gaseous Fe(acac)⁻, quintet, anion of: (acetylacetonato)iron | ωB97X-D3(BJ) | Fe–O interatomic distance (central atom to ligand): 2.112 Å | O–Fe–O valence angle: 83 degrees
gaseous Fe(acac)2, acac: acetylacetonato | PBE0-D3(BJ) | coordination bond length Fe-O, central atom to ligand: 1.953 Å | IAO charge on the central Fe: 1.40 e | Bader partial charge on the Fe centre: 1.51 e
gaseous Fe(dmae)2, dmae: 2-dimethylaminoethoxo | PBE0-D3(BJ) (remark: a ground state's spin is unsure) | coordination bond length Fe-O, central atom to ligand: 1.874 Å | coordination bond length Fe-N, central atom to ligand: 2.225 Å | IAO charge on the central Fe: 1.24 e | Bader partial charge on the Fe centre: 1.32 e
gaseous Fe(OH)2, name: dihydroxoiron | ωB97X-D3(BJ) | Fe–O interatomic distance (central atom to ligand): 1.791 Å | O–Fe–O valence angle: 178 degrees